DFT results

MoF6* dissociation to MoF5* + F* on F/Mo(110) with an initial coverage of 7.1 F atoms/nm², simulation cell of 1.12 nm² in the surface plane by harmonic transition-state theory on optB88-vdW//rev-vdW-DF2 (remark: the same calculation in rev-vdW-DF2 missed its lab check on clean surfaces' barriers; the layer rearranges into a higher form than its reference, and a lower one may exist; it may split as it lands; no saddle, as the path falls straight to the products; further bonds break past the saddle) => log10 of the reverse rate constant in s⁻¹ at 300 °C, per site at unit coverages -1.2
the reaction RhH(PF3)3* → Rh(PF3)3* + H* on Rh(111) by harmonic transition-state theory on r2SCAN+rVV10//rev-vdW-DF2 (remark: the same calculation in rev-vdW-DF2 missed its lab check on barriers; a bond is so stretched that an adsorbate may be little more than its pieces; the slab's lower magnetic state isn't used) => log10 of the reverse rate constant in s⁻¹ at 300 °C, per site at unit coverages 8.6
the reaction SiCl3I* → SiCl3* + I* on Si-terminated C54-TiSi2(111) by harmonic transition-state theory on RPBE//rev-vdW-DF2 => log10 of the reverse rate constant in s⁻¹ at 300 °C, per site at unit coverages 2.6, log10 of the reaction probability per gas-surface collision at 300 °C -10.6
the reaction SiI2* → SiI* + I* on Si-terminated NiSi2(111) by harmonic transition-state theory on r2SCAN+rVV10//rev-vdW-DF2 (remark: the same calculation in rev-vdW-DF2 missed its lab check on barriers; no saddle, as the path falls straight to the products; a reactant or product has no intact minimum) => log10 of the reverse rate constant in s⁻¹ at 300 °C, per site at unit coverages 9.2